DFT results

LAK on r2SCAN geometries predicts that an O atom (neighbours Ga at 1.91 Å (which has 3 O), Zn at 2.00 Å (5 O), In at 2.17 Å (5 O), In at 2.33 Å (5 O); 3.26 Å from the defect) at an O vacancy (charge +1; the missing O was bonded to 2 In and 1 Ga; nearest metals Ga at 2.0 Å, In at 2.3 Å, In at 2.7 Å, Zn at 3.6 Å and Ga at 3.8 Å) in amorphous mixed oxide of indium, gallium and zinc in the atomic proportions 10:1:1 (remark: not checked against measurements; a learned potential made the glass; this form is never the stable one in HSE06) has a ¹⁷O isotropic hyperfine coupling constant of -46.9 MHz, a principal ¹⁷O hyperfine coupling constant of smallest magnitude of -40.8 MHz, a ¹⁷O hyperfine coupling A<sub>yy</sub> (intermediate-magnitude principal value) of -41.1 MHz and a largest-magnitude principal component of the oxygen-17 hyperfine interaction of -58.7 MHz.
LAK on r2SCAN geometries gives an O atom (neighbours Zn at 1.97 Å (which has 4 O), In at 2.05 Å (5 O), In at 2.11 Å (6 O); 2.39 Å from the defect) at interstitial H (charge 0; as H on metal; nearest metals Zn at 1.8 Å, Zn at 1.8 Å, In at 2.9 Å, In at 3.0 Å and Zn at 3.2 Å) in a-In-Zn-O (cation ratio In:Zn = 1:1) (remark: a learned potential made the glass; the structure isn't a minimum in HSE06; this form is never the stable one in HSE06) a ¹⁷O isotropic hyperfine coupling constant of -33.9 MHz, a principal ¹⁷O hyperfine coupling constant of smallest magnitude of -10.9 MHz, a ¹⁷O hyperfine coupling A<sub>yy</sub> (intermediate-magnitude principal value) of -11.5 MHz and a largest-magnitude principal component of the oxygen-17 hyperfine interaction of -79.5 MHz.
HSE06 on r2SCAN geometries gives an O atom (neighbours Ga at 1.94 Å (which has 5 O), Ga at 1.97 Å (4 O), Ga at 2.13 Å (5 O), Zn at 2.28 Å (4 O); 1.9 Å from the defect) at an O vacancy (charge +1; the missing O was bonded to 1 Ga and 3 Zn; nearest metals Zn at 1.9 Å, Zn at 2.0 Å, Zn at 2.1 Å, Ga at 2.1 Å and Ga at 3.2 Å) in a-Ga-Zn-O (cation ratio Ga:Zn = 1:1) (remark: not checked against measurements; a learned potential made the glass; this form is never the stable one in HSE06) a ¹⁷O isotropic hyperfine coupling constant of -92.0 MHz, a principal ¹⁷O hyperfine coupling constant of smallest magnitude of -81.0 MHz, a ¹⁷O hyperfine coupling A<sub>yy</sub> (intermediate-magnitude principal value) of -82.0 MHz and a largest-magnitude principal component of the oxygen-17 hyperfine interaction of -112 MHz.
r2SCAN meta-GGA predicts that an O atom (neighbours Zn at 1.99 Å (which has 4 O), Zn at 2.00 Å (3 O), Zn at 2.01 Å (4 O), Zn at 2.15 Å (4 O); 2.68 Å from the defect) at an O vacancy (charge +1; the missing O was bonded to 4 Zn; nearest metals Zn at 1.8 Å, Zn at 2.1 Å, Zn at 2.3 Å, Zn at 2.6 Å and Zn at 3.6 Å) in a-In-Zn-O (cation ratio In:Zn = 1:5) (remark: not checked against measurements; a learned potential made the glass; it may ionize in a larger cell; this form is never the stable one in HSE06) has a ¹⁷O isotropic hyperfine coupling constant of -45.9 MHz, a principal ¹⁷O hyperfine coupling constant of smallest magnitude of -38.7 MHz, a ¹⁷O hyperfine coupling A<sub>yy</sub> (intermediate-magnitude principal value) of -38.9 MHz and a largest-magnitude principal component of the oxygen-17 hyperfine interaction of -59.9 MHz.
r2SCAN meta-GGA gives an O atom (neighbours Zn at 1.92 Å (which has 4 O), In at 2.20 Å (6 O), In at 2.28 Å (6 O), In at 2.31 Å (6 O); H at 2.24 Å; 2.24 Å from the defect) at interstitial H (charge 0; as H on metal; nearest metals Zn at 1.7 Å, Zn at 1.8 Å, In at 2.3 Å, In at 2.7 Å and Zn at 3.5 Å) in a-In-Zn-O (cation ratio In:Zn = 1:2) (remark: a learned potential made the glass; this form is never the stable one in HSE06) a ¹⁷O isotropic hyperfine coupling constant of -43.5 MHz, a principal ¹⁷O hyperfine coupling constant of smallest magnitude of -21.1 MHz, a ¹⁷O hyperfine coupling A<sub>yy</sub> (intermediate-magnitude principal value) of -21.2 MHz and a largest-magnitude principal component of the oxygen-17 hyperfine interaction of -88.2 MHz.
HSE06 on r2SCAN geometries gives an O atom (neighbours Ga at 1.86 Å (which has 4 O), Ga at 1.88 Å (4 O), Ga at 2.01 Å (4 O); 2.49 Å from the defect) at an O vacancy (charge +1; the missing O was bonded to 3 Ga; nearest metals Ga at 1.8 Å, Ga at 1.9 Å, Ga at 2.7 Å, Ga at 3.4 Å and Zn at 3.4 Å) in a-Ga-Zn-O (cation ratio Ga:Zn = 2:1) (remark: not checked against measurements; a learned potential made the glass; this form is never the stable one in HSE06) a ¹⁷O isotropic hyperfine coupling constant of -65.6 MHz, a principal ¹⁷O hyperfine coupling constant of smallest magnitude of -59.4 MHz, a ¹⁷O hyperfine coupling A<sub>yy</sub> (intermediate-magnitude principal value) of -59.4 MHz and a largest-magnitude principal component of the oxygen-17 hyperfine interaction of -78.0 MHz.
HSE06 on r2SCAN geometries predicts that an O atom (neighbours Ga at 1.86 Å (which has 4 O), Zn at 1.94 Å (4 O), Zn at 1.94 Å (4 O), In at 2.40 Å (4 O); 3.03 Å from the defect) at an O vacancy (charge +1; the missing O was bonded to 2 In and 1 Ga; nearest metals In at 1.6 Å, In at 2.3 Å, Ga at 2.8 Å, Zn at 3.3 Å and Ga at 3.4 Å) in amorphous mixed oxide of indium, gallium and zinc in the atomic proportions 1:3:2 (remark: not checked against measurements; a learned potential made the glass; this form is never the stable one in HSE06) has a ¹⁷O isotropic hyperfine coupling constant of -48.2 MHz, a principal ¹⁷O hyperfine coupling constant of smallest magnitude of -38.2 MHz, a ¹⁷O hyperfine coupling A<sub>yy</sub> (intermediate-magnitude principal value) of -38.3 MHz and a largest-magnitude principal component of the oxygen-17 hyperfine interaction of -68.1 MHz.
r2SCAN meta-GGA predicts that an O atom (neighbours Ga at 1.83 Å (which has 3 O), Ga at 1.89 Å (5 O), Ga at 1.99 Å (5 O); 2.93 Å from the defect) at an O vacancy (charge +1; the missing O was bonded to 3 Ga; nearest metals Ga at 1.8 Å, Ga at 1.8 Å, Ga at 2.1 Å, Ga at 3.6 Å and Ga at 3.7 Å) in a-In-Ga-O (cation ratio In:Ga = 1:5) (remark: not checked against measurements; a learned potential made the glass; this form is never the stable one in HSE06) has a ¹⁷O isotropic hyperfine coupling constant of -52.4 MHz, a principal ¹⁷O hyperfine coupling constant of smallest magnitude of -40.3 MHz, a ¹⁷O hyperfine coupling A<sub>yy</sub> (intermediate-magnitude principal value) of -40.6 MHz and a largest-magnitude principal component of the oxygen-17 hyperfine interaction of -76.3 MHz.
HSE06 on r2SCAN geometries predicts that an O atom (neighbours Ga at 1.81 Å (which has 3 O), Zn at 2.01 Å (4 O), In at 2.11 Å (5 O); 4.11 Å from the defect) at an O vacancy holding one H (charge 0; as H on metal; the missing O was bonded to 1 Ga and 2 Zn; nearest metals Zn at 1.9 Å, Ga at 1.9 Å, Zn at 2.2 Å, Ga at 2.8 Å and Zn at 2.9 Å) in amorphous-phase InGaZnO<sub>4</sub> (remark: not checked against measurements; a learned potential made the glass; the structure isn't a minimum in HSE06; this form is never the stable one in HSE06) has a ¹⁷O isotropic hyperfine coupling constant of -38.9 MHz, a principal ¹⁷O hyperfine coupling constant of smallest magnitude of -25.0 MHz, a ¹⁷O hyperfine coupling A<sub>yy</sub> (intermediate-magnitude principal value) of -25.4 MHz and a largest-magnitude principal component of the oxygen-17 hyperfine interaction of -66.4 MHz.
r2SCAN meta-GGA predicts that an O atom (neighbours Ga at 1.90 Å (which has 3 O), Zn at 1.93 Å (4 O), Zn at 1.99 Å (4 O), Zn at 2.28 Å (5 O); 2.73 Å from the defect) at an O vacancy (charge +1; the missing O was bonded to 2 Ga and 1 Zn; nearest metals Ga at 1.8 Å, Zn at 2.2 Å, Ga at 2.3 Å, Zn at 3.1 Å and Ga at 3.1 Å) in amorphous mixed oxide of indium, gallium and zinc in the atomic proportions 1:3:6 (remark: not checked against measurements; a learned potential made the glass; it may ionize in a larger cell; this form is never the stable one in HSE06) has a ¹⁷O isotropic hyperfine coupling constant of -77.0 MHz, a principal ¹⁷O hyperfine coupling constant of smallest magnitude of -66.0 MHz, a ¹⁷O hyperfine coupling A<sub>yy</sub> (intermediate-magnitude principal value) of -66.0 MHz and a largest-magnitude principal component of the oxygen-17 hyperfine interaction of -99.0 MHz.
r2SCAN meta-GGA gives an O atom (neighbours Zn at 1.95 Å (which has 4 O), In at 2.14 Å (5 O), In at 2.17 Å (5 O), In at 2.33 Å (6 O); 2.84 Å from the defect) at an O vacancy (charge +1; the missing O was bonded to 3 In and 1 Zn; nearest metals In at 2.1 Å, In at 2.3 Å, Zn at 2.6 Å, In at 2.7 Å and Zn at 2.9 Å) in amorphous mixed oxide of indium, gallium and zinc in the atomic proportions 3:1:1 (remark: not checked against measurements; a learned potential made the glass; it may ionize in a larger cell; this form is never the stable one in HSE06) a ¹⁷O isotropic hyperfine coupling constant of -107 MHz, a principal ¹⁷O hyperfine coupling constant of smallest magnitude of -98.0 MHz, a ¹⁷O hyperfine coupling A<sub>yy</sub> (intermediate-magnitude principal value) of -99.0 MHz and a largest-magnitude principal component of the oxygen-17 hyperfine interaction of -122 MHz.
HSE06 on r2SCAN geometries gives an O atom (neighbours Ga at 1.85 Å (which has 4 O), Ga at 1.98 Å (5 O), Ga at 2.02 Å (4 O); 2.79 Å from the defect) at an O vacancy holding one H (charge 0; as H on metal; the missing O was bonded to 3 Ga; nearest metals Ga at 1.8 Å, Ga at 2.0 Å, Ga at 2.1 Å, Ga at 3.2 Å and Ga at 3.4 Å) in amorphous-phase Ga<sub>2</sub>O<sub>3</sub> (remark: not checked against measurements; a learned potential made the glass; this form is never the stable one in HSE06) a ¹⁷O isotropic hyperfine coupling constant of -98.0 MHz, a principal ¹⁷O hyperfine coupling constant of smallest magnitude of -70.0 MHz, a ¹⁷O hyperfine coupling A<sub>yy</sub> (intermediate-magnitude principal value) of -71.0 MHz and a largest-magnitude principal component of the oxygen-17 hyperfine interaction of -154 MHz.